## tetragonal P42/nmc Hf₀.₅Zr₀.₅O₂ with La substituting 6.25% of the cation sites and F substituting 3.12% of the anion sites, stress-free, one quasi-random Hf15Zr15La2O62F2 cell
LDA results
remark: the same calculation in r2SCAN+rVV10 missed its lab check
E − E_Pca2_1: 25.4 meV per formula unit

## m-ZrO₂ (space group P21/c) with substitutional Gd at 6.25% and Ti at 3.12% of cation sites plus charge-compensating vacancies at 1.56% of O sites, stress-free, one quasi-random Zr29Gd2TiO63 cell
r2SCAN results
remark: not checked against measurements
E − E_Pca2_1: -44.6 meV per formula unit